Simulation summary

Q: What does r2SCAN meta-GGA give for tetragonal SrAl<sub>2</sub>HfO<sub>6</sub> [#123] (at 2 GPa)?
A: The calculated min. direct gap is 3.286 eV.

Q: What does PBE+D3(BJ) give for trigonal ZrPI [#156]?
A: The CBM effective mass is 0.67 mₑ.

Task: estimate the DFT (PBE) result for Cd2AsBr [R-3m, #166] (with the lattice vectors of Cd2AsI).
Answer: average nearest-neighbor distance ⟨d<sub>NN</sub>⟩ 2.937 Å and average distance from the Br site to its 6 nearest neighbors 3.277 Å

Q: What does DFT (PBEsol) give for monoclinic Ge<sub>2</sub>SiN<sub>4</sub> [#11] (+0.75% biaxial strain in the (001) plane)?
A: The cell volume per atom is 11.8 A^3/atom.

Q: What does DFT (PBE) give for monoclinic GeSiN<sub>2</sub>O [#9] (+1% biaxial strain in the (100) plane)?
A: The maximum distance from O to its first-shell neighbors is 1.780 Å and the strain perpendicular to the (100) plane is -0.412 %.

Task: estimate the DFT (PBE) result for trigonal LaAlPAs [#156] (remark: doubtful: it includes the strain energy of another functional's geometry).
Answer: ΔE<sub>f</sub> -0.58 eV/atom

Q: What does r2SCAN meta-GGA give for rhombohedral NiCu<sub>4</sub> [#166]?
A: The average DOS within approximately ±0.2 eV of the Fermi level is 0.451 states/eV per atom.

Q: What does DFT (PBE) give for tetragonal Na<sub>2</sub>MnZnSb<sub>2</sub> [#115]?
A: The a is 4.418 Å, the lattice parameter c is 7.533 Å, the ρ is 4.629 g/cm³, the average nearest-neighbor distance ⟨d<sub>NN</sub>⟩ is 2.932 Å, the distance from antimony to the closest atom in its first coordination shell is 2.769 Å and the maximum distance from Sb to its first-shell neighbors is 2.769 Å.